{"formula": "bare GaP(110) surface", "case": "etch step CF4(g) → CF3 (near the surface, with no covalent bond to it) + F (on 1 Ga) (CF4 breaking its C-F bond), surface unit cell of 1.25 nm²", "xc": "HSE06-D3(BJ)//r2SCAN+rVV10", "remark": "not checked against measurements; a spin crossing wasn't calculated", "activation energy from the adsorbed state [eV]": 2.45, "transition-state energy relative to the separated reactants [eV]": 2.27, "effective barrier, defined as the largest rise from any state to a later state [eV]": 2.45}
{"formula": "α-cristobalite SiO2(101) with 4.9 single silanols per nm²", "case": "reaction O-As(NMe2)2* + H2O → O-As(NMe2)(OH)* + HNMe2 (co-reactant's ligand exchange; following O-H* + As(NMe2)3 → O-As(NMe2)2* + HNMe2; the grafted As is bonded to one O of the surface), 1.63 nm² cell", "xc": "HSE06-D3(BJ)//r2SCAN+rVV10 with a CCSD(T) cluster correction", "remark": "r2SCAN+rVV10 missed its lab check on barriers", "activation energy from the adsorbed state [eV]": 1.29, "transition-state energy relative to the separated reactants [eV]": 0.55, "backward activation energy from the adsorbed product complex [eV]": 0.05}
{"formula": "hydroxylated bixbyite In2O3(111), OH_br density = 3.4 nm⁻² (br = bridging)", "case": "reaction OH* + MeOH → OMe* + H2O (surface group's replacement), surface cell area 1.78 nm²", "xc": "r2SCAN+rVV10", "remark": "not checked against measurements; the barrier may be largely the molecule's release from another site", "activation energy from the adsorbed state [eV]": 0.48, "transition-state energy relative to the separated reactants [eV]": -0.73, "reverse barrier relative to an intermediate state [eV]": 0.27, "effective energy barrier including the desorption step (largest climb from any state to any later state) [eV]": 1.16}
{"formula": "β-Si3N4(0001) terminated with 6.0 NH2 and 6.0 NH groups per nm²", "case": "reaction N-SiH2Cl* + NH3 → N-SiH2(NH2)* + HCl (co-reactant's ligand exchange; following N-H* + SiH2Cl2 → N-SiH2Cl* + HCl; the grafted Si is bonded to one NH of the surface), surface cell area 1.50 nm²", "xc": "RPBE//r2SCAN+rVV10", "remark": "r2SCAN+rVV10 missed its lab check on barriers", "activation barrier, largest rise from a minimum to a saddle [eV]": 0.73, "transition-state energy relative to the separated reactants [eV]": 0.72, "reverse barrier (largest rise from a minimum to a saddle) [eV]": 0.22}
{"formula": "SrF2(111) surface", "case": "ligand transfer F* + Hacac → acac* + HF, which hands acac to a top Sr atom (originally bonded to 7 F), surface unit cell of 1.29 nm²", "xc": "HSE06-D3(BJ)//r2SCAN+rVV10", "remark": "r2SCAN+rVV10 missed its lab check on barriers; a lower path may exist; the saddle may be that of another motion", "activation energy from the adsorbed state [eV]": 0.95, "transition-state energy relative to the separated reactants [eV]": 0.02, "backward barrier from the adsorbed product state [eV]": 0.13, "overall activation barrier including product desorption (maximum energy increase from any state to a subsequent one) [eV]": 1.25}
{"formula": "AlN(10-10) with NH2 and H coadsorbed on all surface Al and N sites, respectively (one per site)", "case": "reaction N-H* + SiH2(NEt2)2 → N-SiH2(NEt2)* + HNEt2 (first ligand exchange), 0.93 nm² surface cell", "xc": "r2SCAN+rVV10", "remark": "this method missed its lab check on barriers; a higher saddle may lie on the way; crowded by its periodic images", "activation energy from the adsorbed state [eV]": 0.89, "transition-state energy relative to the separated reactants [eV]": 0.10, "backward activation energy from the adsorbed product complex [eV]": 0.93, "overall Ea (max. rise from any state to a later state, incl. desorption) [eV]": 0.89}
{"formula": "slab of Ge(111) whose top-layer atoms are each capped with one H", "case": "etch step (*Ge)SiBr3 + HCl(g) → *GeH + SiBr3Cl(g) (HCl breaking the last Si-Ge back bond), 1.25 nm² supercell", "xc": "rev-vdW-DF2//r2SCAN+rVV10", "remark": "r2SCAN+rVV10 missed its lab check on barriers", "activation energy from the adsorbed state [eV]": 1.88, "transition-state energy relative to the separated reactants [eV]": 1.68, "backward barrier from the surface-bound products [eV]": 2.10, "overall Ea (max. rise from any state to a later one, incl. desorption) [eV]": 1.88}
{"formula": "amorphous Al2O3 with 7.2 OH per nm²", "case": "reaction O-H* + SiH3(NiPr2) → O-SiH3* + HNiPr2 (first ligand exchange), 1.11 nm² cell", "xc": "rev-vdW-DF2//r2SCAN+rVV10", "remark": "r2SCAN+rVV10 missed its lab check on barriers; one patch of a glass that a learned potential made", "activation energy from the adsorbed state [eV]": 0.37, "transition-state energy relative to the separated reactants [eV]": -0.45, "backward barrier from the adsorbed products [eV]": 0.56, "effective energy barrier including the desorption step (largest climb from any state to any later state) [eV]": 0.37}
{"formula": "LiF(100) surface", "case": "ligand transfer F* + CH3OH → OCH3* + HF, which hands OCH3 to a top Li atom (originally bonded to 5 F), surface unit cell of 1.18 nm²", "xc": "ωB97M-V//r2SCAN+rVV10", "remark": "r2SCAN+rVV10 missed its lab check on barriers; a higher saddle may lie on the way; a lower path may exist; the saddle may be that of another motion", "activation energy from the adsorbed state [eV]": 1.82, "transition-state energy relative to the separated reactants [eV]": 1.42, "backward barrier from the adsorbed product state [eV]": 0.81}
{"formula": "fivefold-coordinated site on ScF3(100)", "case": "ligand transfer F* + AlCl(CH3)2 → Cl* + AlF(CH3)2, which hands Cl to a top Sc atom (originally bonded to 5 F; already with 2 Cl in place of as many F), surface unit cell of 1.62 nm²", "xc": "r2SCAN+rVV10", "remark": "this method missed its lab check on barriers; a lower path may exist; other bonds change too; the barrier may be largely the molecule's release from another site", "activation energy from the adsorbed state [eV]": 1.61, "transition-state energy relative to the separated reactants [eV]": -0.78, "backward barrier from the adsorbed product state [eV]": 0.94, "overall activation barrier including product desorption (maximum energy increase from any state to a subsequent one) [eV]": 2.10}
{"formula": "hydrogen-passivated Si(100)-2×1 surface with one H bonded to each dimer Si atom", "case": "reaction Si-H* + W(NtBu)2(NMe2)2 → Si-NMe2* + WH(NtBu)2(NMe2) (ligand's swap with surface hydrogen), 1.18 nm² surface cell", "xc": "rev-vdW-DF2//r2SCAN+rVV10", "remark": "not checked against measurements", "activation energy from the adsorbed state [eV]": 0.91, "transition-state energy relative to the separated reactants [eV]": 0.16, "backward activation energy from the adsorbed product complex [eV]": 0.65, "overall Ea (max. rise from any state to a later state, incl. desorption) [eV]": 0.91}
{"formula": "amorphous Si2N2O surface with 1.7 NH2/nm², 3.4 OH/nm² and 3.4 NH/nm²", "case": "etch step (*O)SiF3 + HCl(g) → *OH + SiClF3(g) (HCl breaking the last Si-O back bond; once the site has reacted with 2 HF; the site also has a dative bond to *NH2), the Si whose 1.77 Å bond is severed, initially bonded to F (1.64, 1.64, 1.67 Å), N (1.75 Å) and O (1.77 Å), simulation cell of 1.18 nm²", "xc": "RPBE//r2SCAN+rVV10", "remark": "r2SCAN+rVV10 missed its lab check on barriers; a higher saddle may lie on the way; a proton is already shared or passed in the adsorbed state; its edge-sharing tetrahedra may be unusually reactive; one patch of a glass that a learned potential made; one site of one small amorphous model; other bonds change too; the reference surface relaxed to a lower form; the surface is metastable, as it has a lower form", "Ea from the start of the path [eV]": 2.96}
{"formula": "TiN(111), with a full layer of NH in the places of the next N", "case": "reaction N-TiI3* + NH3 → N-TiI2(NH2)* + HI (co-reactant's ligand exchange; following N-H* + TiI4 → N-TiI3* + HI; the grafted Ti is bonded to one N and two NH of the surface), 0.93 nm² cell", "xc": "RPBE//r2SCAN+rVV10", "remark": "r2SCAN+rVV10 missed its lab check on barriers; a higher saddle may lie on the way; the reference surface isn't in its lowest form", "activation energy from the adsorbed state [eV]": 1.77, "transition-state energy relative to the separated reactants [eV]": 1.41, "reverse barrier relative to an intermediate state [eV]": 0.33, "effective energy barrier including the desorption step (largest climb from any state to any later state) [eV]": 1.77}
{"formula": "otherwise H-covered Ge(110)", "case": "reaction I* + H* → HI(g) (recombinative desorption) at two bonded surface atoms (Ge-I and Sn-H), 1.36 nm² cell", "xc": "RPBE//r2SCAN+rVV10", "remark": "r2SCAN+rVV10 missed its lab check on barriers", "reaction barrier [eV]": 1.29, "backward barrier from the adsorbed products [eV]": 0.11, "effective energy barrier including the desorption step (largest climb from any state to any later state) [eV]": 1.29}
{"formula": "H-passivated diamond(001) (2×1)", "case": "reaction NH2(g) + H* → NH3(g) (abstraction by a radical) at a surface C atom, surface cell area 1.01 nm²", "xc": "HSE06-D3(BJ)//r2SCAN+rVV10 with a CCSD(T) cluster correction", "remark": "r2SCAN+rVV10 missed its lab check on barriers", "activation energy from the adsorbed state [eV]": 0.43, "transition-state energy relative to the separated reactants [eV]": 0.32, "backward barrier from the adsorbed products [eV]": 0.65, "effective energy barrier including the desorption step (largest climb from any state to any later state) [eV]": 0.43}
{"formula": "4H-SiC(0001) with bilayer-height steps and H termination away from the reaction site", "case": "reaction SiCl3CH3(g) → SiCl2CH3* + Cl* (dissociative adsorption) at two neighbouring atoms of a step's edge (bare C and bare C), surface cell area 2.62 nm²", "xc": "HSE06-D3(BJ)//r2SCAN+rVV10", "remark": "r2SCAN+rVV10 missed its lab check on barriers; a spin crossing wasn't calculated; the saddle may be that of another motion", "activation barrier, largest rise from a minimum to a saddle [eV]": 1.27, "reverse barrier (largest rise from a minimum to a saddle) [eV]": 2.26}